chalcopyrite BCuS$_2$; ensemble Monte Carlo (on r2SCAN's valleys corrected by HSE06); drift velocity of electrons in an electric field of 100 kV/cm: 1.46 10⁷ cm/s
Cu2GeTeS2 in Imm2; ensemble Monte Carlo (on r2SCAN's valleys corrected by HSE06) (remark: with couplings borrowed from higher states); drift velocity of electrons in an electric field of 100 kV/cm: 0.83 10⁷ cm/s
cubic ordered Ga$_{0.25}$Al$_{0.75}$P in P$\bar{4}$3m; ensemble Monte Carlo (on r2SCAN's valleys corrected by HSE06); drift velocity of electrons in an electric field of 100 kV/cm: 1.36 10⁷ cm/s
tetragonal AgCu$_2$NbSe$_4$ in P$\bar{4}$2m; ensemble Monte Carlo (on r2SCAN's valleys corrected by HSE06); drift velocity of electrons in an electric field of 100 kV/cm: 0.28 10⁷ cm/s
monoclinic HfSe$_3$ in P2$_1$/m, bands: hse06, direction: fastest, kelvin: 300, field: 100, length: 50, deformation: 0.7; ensemble Monte Carlo (on r2SCAN's valleys corrected by HSE06, with an input set by hand) (remark: with an input chosen by hand, with couplings borrowed from higher states); drift velocity of electrons in an electric field of 100 kV/cm: 1.30 10⁷ cm/s; mean electron energy ⟨E⟩ (F = 100 kV/cm): 0.169 eV; average electron transit velocity for the first 50 nm traveled in a 100 kV/cm field: 1.37 10⁷ cm/s; Monte Carlo electron mobility along the field: 230 cm2/V·s
CsRbSnS3 in C2/m; ensemble Monte Carlo (on r2SCAN's valleys corrected by HSE06); drift velocity of electrons in an electric field of 100 kV/cm: 0.35 10⁷ cm/s
tetragonal ordered Ga$_{0.5}$Al$_{0.5}$P in P$\bar{4}$m2; ensemble Monte Carlo (on r2SCAN's valleys corrected by HSE06); drift velocity of electrons in an electric field of 100 kV/cm: 1.29 10⁷ cm/s
rhombohedral Al$_2$MgS$_4$ in R$\bar{3}$m; ensemble Monte Carlo (on r2SCAN's valleys corrected by HSE06); drift velocity of electrons in an electric field of 100 kV/cm: 0.61 10⁷ cm/s
cubic As$_4$Se$_8$Si in F$\bar{4}$3m; ensemble Monte Carlo (on r2SCAN's valleys corrected by HSE06) (remark: with imaginary phonons left out); drift velocity of electrons in an electric field of 100 kV/cm: 0.73 10⁷ cm/s
monoclinic LiS$_2$Si in P2/m; ensemble Monte Carlo (on r2SCAN's valleys corrected by HSE06) (remark: with couplings borrowed from higher states); drift velocity of electrons in an electric field of 100 kV/cm: 1.37 10⁷ cm/s
tetragonal ordered Ge$_{0.5}$Si$_{0.5}$S$_2$ in I$\bar{4}$; ensemble Monte Carlo (on r2SCAN's valleys corrected by HSE06); drift velocity of electrons in an electric field of 100 kV/cm: 0.52 10⁷ cm/s
chalcopyrite As$_2$CdSi in I$\bar{4}$2d; ensemble Monte Carlo (on r2SCAN's valleys corrected by HSE06); drift velocity of electrons in an electric field of 100 kV/cm: 0.61 10⁷ cm/s
sulvanite-type Cu3NbS4 in P-43m; ensemble Monte Carlo (on r2SCAN's valleys corrected by HSE06); drift velocity of electrons in an electric field of 100 kV/cm: 0.36 10⁷ cm/s
cubic ordered In$_{0.75}$Ga$_{0.25}$P in P$\bar{4}$3m; ensemble Monte Carlo (on r2SCAN's valleys corrected by HSE06); drift velocity of electrons in an electric field of 100 kV/cm: 0.92 10⁷ cm/s
monoclinic CdCu$_2$Se$_3$SiTe in Cm; ensemble Monte Carlo (on r2SCAN's valleys corrected by HSE06); drift velocity of electrons in an electric field of 100 kV/cm: 0.71 10⁷ cm/s
tetragonal In$_2$MgTe$_4$ in I$\bar{4}$; ensemble Monte Carlo (on r2SCAN's valleys corrected by HSE06); drift velocity of electrons in an electric field of 100 kV/cm: 0.46 10⁷ cm/s
BaGa2GeS6 in P1, bands: hse06, direction: fastest, kelvin: 300, field: 100, length: 50, alpha: 0.69; ensemble Monte Carlo (on r2SCAN's valleys corrected by HSE06, with an input set by hand) (remark: with an input chosen by hand); drift velocity of electrons in an electric field of 100 kV/cm: 0.38 10⁷ cm/s; mean electron energy ⟨E⟩ (F = 100 kV/cm): 0.046 eV; average electron transit velocity for the first 50 nm traveled in a 100 kV/cm field: 0.374 10⁷ cm/s; Monte Carlo electron mobility along the field: 42 cm2/V·s
cubic ordered Ga$_{0.875}$Al$_{0.125}$P in F$\bar{4}$3m; ensemble Monte Carlo (on r2SCAN's valleys corrected by HSE06) (remark: with couplings borrowed from higher states); drift velocity of electrons in an electric field of 100 kV/cm: 0.96 10⁷ cm/s
monoclinic AsRhSb in P2$_1$/c; ensemble Monte Carlo (on r2SCAN's valleys corrected by HSE06); drift velocity of electrons in an electric field of 100 kV/cm: 0.55 10⁷ cm/s
monoclinic Be$_2$Se$_3$Zn in Cc; ensemble Monte Carlo (on r2SCAN's valleys corrected by HSE06); drift velocity of electrons in an electric field of 100 kV/cm: 1.32 10⁷ cm/s
tetragonal AlLiTe$_2$ in I$\bar{4}$2d; ensemble Monte Carlo (on r2SCAN's valleys corrected by HSE06); drift velocity of electrons in an electric field of 100 kV/cm: 0.63 10⁷ cm/s
monoclinic NaS$_2$Si in P2/m, bands: hse06, direction: fastest, kelvin: 300, field: 100, length: 50; ensemble Monte Carlo (on r2SCAN's valleys corrected by HSE06) (remark: with couplings borrowed from higher states); drift velocity of electrons in an electric field of 100 kV/cm: 1.06 10⁷ cm/s; mean electron energy ⟨E⟩ (F = 100 kV/cm): 0.053 eV; average electron transit velocity for the first 50 nm traveled in a 100 kV/cm field: 1.018 10⁷ cm/s; Monte Carlo electron mobility along the field: 130 cm2/V·s
defect chalcopyrite Ga$_2$Te$_4$Zn; ensemble Monte Carlo (on r2SCAN's valleys corrected by HSE06); drift velocity of electrons in an electric field of 100 kV/cm: 0.49 10⁷ cm/s
pyrite-type Se$_2$Zn in Pa$\bar{3}$; ensemble Monte Carlo (on r2SCAN's valleys corrected by HSE06) (remark: with couplings borrowed from higher states); drift velocity of electrons in an electric field of 100 kV/cm: 0.36 10⁷ cm/s
orthorhombic Ca$_2$CdP$_2$ in Cmc2$_1$; ensemble Monte Carlo (on r2SCAN's valleys corrected by HSE06); drift velocity of electrons in an electric field of 100 kV/cm: 1.11 10⁷ cm/s